Computed values

With mBEEF, we obtain for Sb₂Ti₆V (#189) a N(E) within ~0.4 eV of EF of 1.000 states/eV per atom.

With GGA-PBEsol, we obtain for H at the N position (site 3 of 3) in C₄Hf₆N₃Ti (#160) (site fraction 1/12) a N(E) within ~0.4 eV of EF of 0.235 states/eV per atom.